DFT results

| crystal | space group | system | theory | result |
|---|---|---|---|---|
| SnSi7C5Ge3 | Pm, #6 | (010)-plane biaxial strain: +0.75% | GFN1-xTB (tight binding) | density of states within about 0.4 eV of the Fermi energy 0.231 states/eV per atom |
| W5MoN6 | P3m1, #156 | applied [0001]–[1-100] shear of +3.38% | DFT (PBE) | density of states within about 0.4 eV of the Fermi energy 0.656 states/eV per atom |
| CuAlMo2Se8 | P2 | - | rSCAN | density of states within about 0.4 eV of the Fermi energy 0.573 states/eV per atom |
| SnSe2 | - | 2D sheet, lattice fixed to that of WSe2 | DFT-LDA | density of states within about 0.4 eV of the Fermi energy 0.511 states/eV per atom |
| HfCo6Ge4Si2 | P-6m2 | -2% biaxial strain in the (11-20) plane | DFT (PBEsol) | density of states within about 0.4 eV of the Fermi energy 0.642 states/eV per atom; energy relative to the unstrained structure 15.03 meV/atom; average of the two in-plane principal stresses (tension taken as positive) -9.990 GPa |
| TaIrO4 | Pmn21, #31 | - | DFT-LDA | density of states within about 0.4 eV of the Fermi energy 0.360 states/eV per atom |
| ordered Zr0.125Ti0.875Si | Pmmm, #47 | uniaxially strained by +2% along [100], zero transverse strain | DFT (PBE) | density of states within about 0.4 eV of the Fermi energy 0.591 states/eV per atom |
| ordered Ni2Ge0.25Si0.75 | Imm2, #44 | pressure: 4 GPa | DFT (PBEsol) | density of states within about 0.4 eV of the Fermi energy 0.498 states/eV per atom |